Computed values

## P3N3Cl3F3 (space group Cmc2_1, no. 36)
r²SCAN+rVV10 results
ΔE(VB1–VB2): 0.00 eV

## LaRuAl5 (space group P4/mmm)
DFT-r2SCAN results
bulk modulus B0: 90 GPa

## La2Rh4In3 (space group Cmce)
DFT-r2SCAN results
mean ε2 over 800–2500 nm (interband only, no Drude term): 42

## Rb5AuO2Te (space group P4/mmm)
DFT-HSE06 results
calculated band gap: 2.33 eV

## FeRu5Ga6 (space group Immm)
DFT-r2SCAN results
largest magnetic moment from the spin density integrated over an atomic sphere: 3.04 μB

## VCr4Mn5 (space group P4/mmm, no. 123)
DFT-r2SCAN results
imaginary part of the interband dielectric function at 0.5 eV: 15
imaginary part of the interband dielectric function at 0.75 eV: 6.9
imaginary part of the interband dielectric function at 1 eV: 8.2
imaginary part of the interband dielectric function at 1.25 eV: 13
imaginary part of the interband dielectric function at 1.5 eV: 17
imaginary part of the interband dielectric function at 2 eV: 13

## WMnRh2 (space group P4/mmm)
DFT-r2SCAN results
tungsten 5d density of states at the Fermi energy per eV per tungsten atom: 0.73
manganese 3d density of states at the Fermi energy per eV per manganese atom: 0.85
rhodium 4d density of states at the Fermi energy per eV per rhodium atom: 0.55

## Sc3Pd2Zn9 (space group Immm, no. 71)
DFT-r2SCAN results
plasma frequency ωp: 3.76 eV
RMS Fermi velocity: 4.06 ×10⁵ m/s
resistivity–mean free path product (ρλ): 15.4 ×10⁻¹⁶ Ω m²
plasma frequency along the direction where it is lowest: 3.12 eV
maximum plasma energy ħω_p: 4.52 eV
ρλ product along the best axis: 11.5 ×10⁻¹⁶ Ω m²

## C18H15Cl3N2Zn (space group P-1, no. 2)
r²SCAN+rVV10 results
enthalpy of formation: -0.18 eV/atom

## CaPdCuGe2 (space group I-4m2, no. 119)
DFT-r2SCAN results
electric field gradient (EFG) Vzz at germanium nuclei: 5.41 ×10²¹ V/m²
germanium electric field gradient (EFG) asymmetry parameter: 0.05
Ge quadrupolar coupling constant CQ (absolute value): 25.7 MHz
highest pure quadrupole resonance frequency of germanium: 4.28 MHz

## BaCrOsO6 (space group P312, no. 149)
DFT-r2SCAN results
energy separation to the next valence band of the same spin: 0.30 eV

## CoSeCl (space group P3m1, no. 156)
r²SCAN+rVV10 results
ΔE(VB1–VB2): 0.25 eV

## Mg3Cu8Sn (space group R3m, no. 160)
DFT-r2SCAN results
resistivity–mean free path product along the worst axis: 13.5 ×10⁻¹⁶ Ω m²

## K2Pb(SeO3)2 (space group R-3m, no. 166)
DFT-r2SCAN results
in-plane (ab) electron effective mass: 0.41 m0
electron effective mass along [001]: 0.77 m0

## CaPdZn2Ge (space group Imm2, no. 44)
DFT-r2SCAN results
bulk modulus B0: 78 GPa

## Sm2Cr2C3 (space group C2/m, no. 12)
DFT-r2SCAN results
single-crystal elastic constant C46: 18.3 GPa